formula & system & method & remark & bond length Cl-Ge [Å] & bond length Cl-Ir (to the surface) [Å] & height above the adsorbate-free surface's top heavy atom [Å] \\
\hline
clean Ir(111) surface & Cl atom (bonded to Ge, and to Ir of the surface; one of 3 alike) of intact adsorbed GeCl4, adsorption density 0.98 nm⁻² & r²SCAN+rVV10 & partly dissociated, with a bond stretched by over 18%; at best metastable, as a reacted form is lower & 2.55 & 2.39 & 2.5 \\